First-principles data

ordered Ga₀.₂₅Al₀.₇₅P (space group P-43m), substitutional Ca on the Al site (Ca_Al), an ordered alloy by HSE06 hybrid DFT → nearest-neighbour distance d_NN of Ca (neighbour: P), charge 0 2.67 Å, off-center distance of the Ca dopant, charge state 0 0.29 Å, nearest-neighbour distance d_NN of Ca (neighbour: P), charge -1 2.67 Å, off-center distance of the Ca dopant, charge state -1 0.03 Å